Calculations on TlInRuH$_{6}$ [P312] with DFT (r2SCAN) yield a bulk modulus of 45 GPa.

Calculations on LiHfPtIn [F$\bar{4}$3m] with MACE-MPA-0 (machine-learned potential) yield a bulk modulus of 141 GPa.